{"formula": "β-Si₃N₄(0001) surface with 6.0 F atoms and 6.0 NH groups per nm²", "case": "etch step (*N)2(*NH)SiF + HF(g) + HF(g) → (*N)(*NH)SiF2 + *NH + HF(g) (HF breaking the Si-N back bond (to *N), with a second HF as the proton's relay), computational cell spanning 1.50 nm² in the surface plane", "xc": "r2SCAN+rVV10", "ZPVE correction to ΔE_coads of the two molecules in the pre-reaction state [eV]": 0.16}
{"formula": "Ge(111):H (1 H per top Ge)", "case": "etch step (*Ge)GeH2F + HF(g) + H2O(g) → *GeH + GeH2F2(g) + H2O(g) (HF breaking the last Ge-Ge back bond, with H2O as the proton's relay), computational cell spanning 1.25 nm² in the surface plane", "xc": "r2SCAN+rVV10", "ZPVE correction to ΔE_coads of the two molecules in the pre-reaction state [eV]": 0.16, "zero-point vibrational energy (ZPVE) correction to the reaction energy, with reactants and products at infinite separation [eV]": 0.00}